* elementary step Ru(acac)2(CO)2(ads) → Ru(acac)(CO)2(ads) + acac(ads) on NH-precovered Ru(10-15) (5.9 NH/nm²), 1.69 nm² cell, acac: acetylacetonate: r2SCAN+rVV10//rev-vdW-DF2 (remark: the same calculation in rev-vdW-DF2 missed its lab check on clean surfaces' barriers; the layer rearranges into a higher form than its reference, and a lower one may exist; the search may have missed a lower arrangement of the layer; the clean surface was searched harder than the layer; DFT didn't follow the whole path; the clean surface's value is doubtful; it binds differently on the clean surface) energy of the transition state less that on the clean surface, both relative to the gas 3.22 eV
* the reaction Rh(EtCp)(CO)2* → Rh(CO)2* + (EtCp)* on Rh(111) precovered with 1.3 (EtCp) per nm², 1.57 nm² cell: rev-vdW-DF2 (remark: this method missed its lab check on clean surfaces' barriers; only an estimate, as no saddle converged; the clean surface's value is doubtful) energy of the transition state less that on the clean surface, both relative to the gas 0.57 eV
* reaction IrCp(CO)2* → Ir(cyclo[CCHCHCHCH])(CO)2* + H* on Ir(111) precovered with 5.6 NH per nm², lateral cell area: 1.61 nm²: rev-vdW-DF2 (remark: this method missed its lab check on clean surfaces' barriers; the layer has a lower arrangement that the search missed; counts from the reactant's rearranged layer; the top may be too high, as its layer is in a higher form than the reactant's; the search may have missed a lower arrangement of the layer; it binds differently on the clean surface) energy of the transition state less that on the clean surface, both relative to the gas 1.79 eV